DFT results

[r2SCAN] KNiN₃O₉ in No. 188: total magnetic moment per atom = 0.00 μB per atom
[SCAN] Li₃Fe₃PdO₈ in No. 166: total magnetic moment per atom = 1.00 μB per atom
[PBE] FeCo2Pt in Cm: total magnetic moment per atom = 1.61 μB per atom
[PBE] V₂WTiO₈ in No. 6: total magnetic moment per atom = 0.27 μB per atom
[HSE03] potassium trifluorocobaltate(II) in No. 123: total magnetic moment per atom = 0.00 μB per atom
[r2SCAN+rVV10] spinel AlV₂O₄ in No. 227, relaxed from Imma (remark: not the ground state): total magnetic moment per atom = 0.71 μB per atom
[MS2] CoCu in No. 166, uniaxial [112̄0] strain of -0.75%: total magnetic moment per atom = 0.87 μB per atom
[PBEsol] Co₄PtNi₂Al in No. 166: total magnetic moment per atom = 0.85 μB per atom